First-principles data

We ran AM05 on Au<sub>2</sub>HgGeS<sub>3</sub>Se [Cm] (remark: doubtful: the gap is so narrow that the bands may be inverted) and found that its electron band mass is 0.33 m_e.